Compound & Symmetry & Case & experiment & Theory & Remark & Result \\
\hline
tetragonal CdGa$_2$GeN$_4$ & #82 & point defect $\mathrm{Ag_{Cd}}$, (001)-oriented, in-plane biaxial strain of +1.5%, 1 of 4 sites doped & - & PBEsol & - & unit-cell parameter a 4.660 angstrom; lattice parameter c 9.080 angstrom; doped-site bond distance d$_{avg}$, averaged over the 4 nearest neighbours 2.219 angstrom; relative change in volume per atom 0.025 % \\
trigonal Cd$_2$SSe & #156 & point defect $\mathrm{Bi_{Se}}$, substitution level 1/9 & - & PBE & doubtful: it includes the strain energy of another functional's geometry & energy of substitution 2.72 eV \\
2H-SiC & - & (10$\bar{1}$0)-oriented surface, 5.4-Å-thick slab passivated with hydrogen & - & PBE & - & conduction band minimum below the vacuum level 1.62 eV \\
monoclinic Bi$_3$SbSeTe$_5$ & #8 & two-dimensional (2D) nanosheet, thickness of 3 layers & - & HSE06 & doubtful & conduction band minimum below the vacuum level 4.31 eV \\
orthorhombic ZrTiSe$_2$S$_2$ & #65 & - & - & MACE-MPA-0 (machine-learned potential) & doubtful: the cell and its end members may not have kept one structure & ZrTiS$_4$–ZrTiSe$_4$ mixing energy (Cmmm endmembers as reference) 7.922 meV per atom \\
MgO & F-43m & (110) surface, 8.0 Å film & bulk MgO (Fm-3m): band gap 7.77 eV & HSE06@PBE & - & computed electronic band gap 4.49 eV \\
tetragonal Hf$_4$SnGeSi$_2$O$_{16}$ & #115 & - & - & PBEsol & - & volume per atom 11.6 Å³/atom \\
tetragonal TiAgAl$_2$ & #123 & (110)-oriented surface, 6.1 Å slab & - & r2SCAN+D3(BJ)-ATM & - & density of states within about 0.2 eV of the Fermi energy 0.854 states/eV per atom \\
zircon-type LuVO$_4$ & - & (110)-oriented surface, 5.0 Å slab & - & r²SCAN & - & surface energy γ 0.93 J m-2 \\
monoclinic Mg$_5$ZnO$_6$ & #12 & point defect $\mathrm{N_{O}}$ (next to 4 Mg and 2 Zn), substitution level 1/12 & - & r²SCAN & - & total spin moment m$_s$ of the cell 1 μ_B; maximum site-projected spin moment 0.444 μ_B \\
Ni3S4 & I41/amd & Cu substituting for Ni (4-fold site), 1 in 12 & - & r²SCAN & - & unit-cell parameter a 6.666 angstrom; lattice parameter c 9.426 angstrom; doped-site bond distance d$_{avg}$, averaged over the 4 nearest neighbours 2.238 angstrom; relative change in volume per atom 1.129 % \\
orthorhombic HfZrSi$_2$SeS & #44 & - & - & r²SCAN & - & volume per atom 17.9 Å³/atom \\
CdMg2ZnO4 & Amm2 & - & - & PBEsol & - & static dielectric constant κ 7.5 \\
rhombohedral PbHgTe$_2$ & #160 & two-dimensional (2D) nanosheet, 1-layer & - & r2SCAN+D3(BJ) & - & computed lowest direct bandgap 0.744 eV \\
rhombohedral BaPtZnGa & #160 & point defect $\mathrm{V_{Ga}}$[0], 32-atom supercell, referenced to the pure elements & - & r²SCAN & doubtful: it includes the strain energy of another functional's geometry & defect formation energy 1.68 eV \\
L12 Fe$_3$Ni & #221 & - & - & PBE & doubtful: the cell and its end members may not have kept one structure & mixing energy relative to Fe and Ni in the Fm$\bar{3}$m structure -67.88 meV per atom \\